{"compound": "Br4 K1 O1 Os1", "space_group": "C2/m", "method": "r2SCAN+D3(BJ)", "minimum first-shell distance around Br [Å]": 2.497, "distance from Br to its farthest first-shell neighbor [Å]": 2.525}
{"compound": "Br4 C6 O6 Ru2", "space_group": "C2/m", "method": "HSE06+D3", "minimum first-shell distance around Br [Å]": 2.547, "distance from Br to its farthest first-shell neighbor [Å]": 2.577}
{"compound": "C14H10Br2", "space_group": "P21/c", "method": "HSE06+D3", "minimum first-shell distance around Br [Å]": 1.904, "distance from Br to its farthest first-shell neighbor [Å]": 1.904}
{"compound": "Br6 Mn1 Ru1", "space_group": "C2/m", "method": "r2SCAN+rVV10", "minimum first-shell distance around Br [Å]": 2.447, "distance from Br to its farthest first-shell neighbor [Å]": 2.812}
{"compound": "Br5 Ca4 Sb1", "space_group": "C2/m", "method": "HSE06", "minimum first-shell distance around Br [Å]": 2.913, "distance from Br to its farthest first-shell neighbor [Å]": 3.142}